Computed values

Task: estimate the r2SCAN+rVV10 result for CdSb₂ (P3̄m1, #164).
Answer: magnetic moment per atom 0.00 μ_B/atom

Q: What does DFT (r2SCAN) give for Ag2TiSe3 (C2/m)?
A: The shear elastic modulus is 12 GPa and the modulus of elasticity is 33 GPa.

Task: estimate the DFT (r2SCAN) result for Sc₃AsTe₂ (R3̄m, #166).
Answer: specific surface energy of the easiest face in its most favourable termination 0.67 J/m² and work function Φ for the most stable facet and termination 3.86 eV

Q: What does r2SCAN, averaged at 300 K, over all directions give for In₄GeS₄ (Pa3̄, #205)?
A: The mean hole effective mass mh* is 1.34 m_0.

Task: estimate the DFT (r2SCAN) result for the (310) surface of Hf2MoSi2 (P4/mbm).
Answer: vacuum work function 4.33 eV

Task: estimate the the study of a defect (r2SCAN, against HSE06's band edges) result for Znᵢ in FeGeSi₃₀ (P1, #1).
Answer: E_f(defect) at EF = (EV + EC)/2 for the most favorable chemical potentials 1.07 eV and ΔEf of the interstitial (EF at mid-gap, μ of the pure element) 1.07 eV

Q: What does hybrid DFT (HSE06) give for La2ICl5 (Cm)?
A: The theoretical band gap is 4.73 eV.

Q: What does hybrid DFT (HSE06) give for BaSr₃Bi₂O (I4mm, #107)?
A: The theoretical band gap is 1.29 eV.